Calculated properties

1. Ag8Sn3 (C2/m): GGA-PBEsol Debye temperature Θ<sub>D</sub> from the average sound velocity 188.2 K
2. SnCoIrSc (F-43m): GGA-PBEsol Debye temperature Θ<sub>D</sub> from the average sound velocity 340.6 K
3. Sc2PdAg (P4/mmm): GGA-PBEsol Debye temperature Θ<sub>D</sub> from the average sound velocity 274.6 K
4. AgMg<sub>3</sub>Ca<sub>4</sub>Sr<sub>4</sub> (P1): PET-OMat-S (machine-learned potential) Debye temperature Θ<sub>D</sub> from the average sound velocity 161.2 K
5. KRb3AuBr2Cl (Pm): r²SCAN Debye temperature Θ<sub>D</sub> from the average sound velocity 137.2 K
6. Mg<sub>3</sub>CaC<sub>6</sub> (Pm): HSE06 Debye temperature Θ<sub>D</sub> from the average sound velocity 540.0 K
7. CuHfSc<sub>2</sub> (P4/mmm): GGA-PBEsol Debye temperature Θ<sub>D</sub> from the average sound velocity 306.8 K
8. PtNi<sub>4</sub>Pd<sub>4</sub> (I4/mmm): PET-OMat-S (machine-learned potential) Debye temperature Θ<sub>D</sub> from the average sound velocity 326.0 K
9. Sn<sub>2</sub>Au<sub>3</sub>Sb (C2/c): GGA-PBEsol Debye temperature Θ<sub>D</sub> from the average sound velocity 149.3 K
10. Ni<sub>5</sub>V (Cmmm): GGA-PBEsol Debye temperature Θ<sub>D</sub> from the average sound velocity 522.1 K
11. Ba2SrPd (Immm): GGA-PBEsol Debye temperature Θ<sub>D</sub> from the average sound velocity 136.1 K
12. Sc2Al3Si2 (C2/m): r²SCAN Debye temperature Θ<sub>D</sub> from the average sound velocity 632.9 K
13. Fe<sub>4</sub>NbB<sub>2</sub> (Cmmm): GGA-PBEsol Debye temperature Θ<sub>D</sub> from the average sound velocity 744.6 K
14. SnSrBa<sub>2</sub>O (P4/mmm): MACE-MPA-0 (machine-learned potential) Debye temperature Θ<sub>D</sub> from the average sound velocity 237.7 K
15. Li<sub>2</sub>NaTeF (P4/mmm): WC Debye temperature Θ<sub>D</sub> from the average sound velocity 366.0 K
16. BiRuAs (P2<sub>1</sub>/c): GGA-PBEsol Debye temperature Θ<sub>D</sub> from the average sound velocity 240.5 K
17. LaSrO<sub>4</sub> (C2/m): GGA-PBEsol Debye temperature Θ<sub>D</sub> from the average sound velocity 317.7 K
18. Y<sub>2</sub>LaMg<sub>2</sub> (Cmcm): GGA-PBEsol Debye temperature Θ<sub>D</sub> from the average sound velocity 242.3 K
19. PtGaAlIn<sub>6</sub>O<sub>8</sub> (F-43m): r²SCAN Debye temperature Θ<sub>D</sub> from the average sound velocity 391.8 K
20. NiLa<sub>2</sub>S (Cmcm): GGA-PBEsol Debye temperature Θ<sub>D</sub> from the average sound velocity 233.6 K
21. GaZn<sub>8</sub>Ca<sub>2</sub>Sr (R-3m): PET-OMat-S (machine-learned potential) Debye temperature Θ<sub>D</sub> from the average sound velocity 248.9 K
22. La<sub>4</sub>Te<sub>2</sub>SeS (P2/m): HSE06 Debye temperature Θ<sub>D</sub> from the average sound velocity 243.8 K
23. GaCo<sub>5</sub>C<sub>2</sub> (Immm): MACE-MPA-0 (machine-learned potential) (remark: not the ground state) Debye temperature Θ<sub>D</sub> from the average sound velocity 496.1 K
24. Cu<sub>3</sub>AlTi (R3m): MACE-MPA-0 (machine-learned potential) Debye temperature Θ<sub>D</sub> from the average sound velocity 293.9 K
25. Co<sub>2</sub>La<sub>4</sub>Mg<sub>3</sub> (P2/m): GGA-PBEsol Debye temperature Θ<sub>D</sub> from the average sound velocity 197.9 K
26. Os<sub>2</sub>RuZn<sub>3</sub>F<sub>18</sub> (P3): SevenNet-0 (machine-learned potential) Debye temperature Θ<sub>D</sub> from the average sound velocity 222.5 K
27. NiY<sub>2</sub>Ge<sub>2</sub> (C2/m): PET-OMat-S (machine-learned potential) Debye temperature Θ<sub>D</sub> from the average sound velocity 350.9 K
28. Pd3Ni5 (Cmmm): EAM (force field) Debye temperature Θ<sub>D</sub> from the average sound velocity 320.6 K
29. AgPdCa (Imma): HSE06 Debye temperature Θ<sub>D</sub> from the average sound velocity 254.0 K
30. SnCu<sub>2</sub>SeTe<sub>2</sub> (Cmc2<sub>1</sub>): PET-OMAD-S (machine-learned potential) Debye temperature Θ<sub>D</sub> from the average sound velocity 186.8 K
31. Zn8Se4Te3S (R3m): SevenNet-0+D3(BJ) (machine-learned potential) Debye temperature Θ<sub>D</sub> from the average sound velocity 198.8 K
32. PtSrSbAs (Amm2): PET-OMat-S (machine-learned potential) Debye temperature Θ<sub>D</sub> from the average sound velocity 188.0 K